DFT results

| Formula | Symmetry | Case | Method | Remark | Absolute Seebeck coefficient S(T = 900 K) at doping level N = 1e+18 cm⁻³ [μV/K] | Absolute Seebeck coefficient S(T = 900 K) at doping level N = 1e+19 cm⁻³ [μV/K] | Absolute Seebeck coefficient S(T = 900 K) at doping level N = 1e+20 cm⁻³ [μV/K] | Absolute Seebeck coefficient S(T = 900 K) at doping level N = 1e+21 cm⁻³ [μV/K] |
|---|---|---|---|---|---|---|---|---|
| Ca₂Bi₂O₅ | P2₁/c | electrons | HSE06+SOC | - | -680 | -481 | -283 | -89 |
| ScAuSi | P-6m2 | holes | r2SCAN+SOC | The undoped crystal's own electrons and holes change the coefficient by 10 μV/K or more up to 10²⁰ per cm³ at 300 K, up to 10²⁰ at 600 K and up to 10²⁰ at 900 K, and the second set's often at heavier doping and lower temperature too. Those values, of which some even have their sign reversed, hang on the overlap, and on giving electrons and holes the same relaxation time. r2SCAN can close a real gap. HSE06 gives these bands no gap | 10 | 11 | 14 | 25 |
| RbSmO₂ | R3̄m | holes | HSE06 | - | 914 | 716 | 518 | 320 |
| selenium monosulfide | C2 | holes | r2SCAN+SOC | - | 714 | 517 | 322 | 152 |
| Cd₂As₃I | C2/c | holes | HSE06+SOC | - | 705 | 508 | 315 | 137 |
| La₂CuSbS₅ | Ima2 | holes | r2SCAN+SOC | - | 796 | 599 | 400 | 201 |
| barium diuranate | I4₁/amd | holes | r2SCAN+SOC | The holes are so heavy that they may hop rather than move in bands, which the calculation assumes | 850 | 652 | 453 | 253 |
| Na₃AuO₂ | P4₂/mnm | holes | r2SCAN+SOC | The holes are so heavy that they may hop rather than move in bands, which the calculation assumes | 819 | 620 | 422 | 224 |
| RbBS₂ | R3̄c | electrons | HSE06+SOC | - | -772 | -574 | -375 | -173 |
| Cu₂InAlTe₄ | I4̄ | electrons | HSE06+SOC | - | -591 | -395 | -216 | -87 |
| Ba₃Si₆O₉N₄ | P3 | holes | HSE06+SOC | The holes are so heavy that they may hop rather than move in bands, which the calculation assumes | 796 | 597 | 398 | 194 |
| MgPdF₆ | P3̄1c | holes | HSE06+SOC | The holes are so heavy that they may hop rather than move in bands, which the calculation assumes | 853 | 655 | 456 | 256 |